At the r2SCAN+rVV10 level, tetragonal Be2GeTe4 (I-42m, #121) shows a bulk modulus of 43 GPa.

According to r2SCAN meta-GGA, trigonal MgRuS2 (P-3m1, #164) has a bulk modulus of 120 GPa.